Q: What does r2SCAN give for monoclinic FeCo in P2$_{1}$/m?
A: The resistivity–mean free path product along the worst axis is 9.59 ×10⁻¹⁶ Ω m² and the transport spin polarisation is 73 %.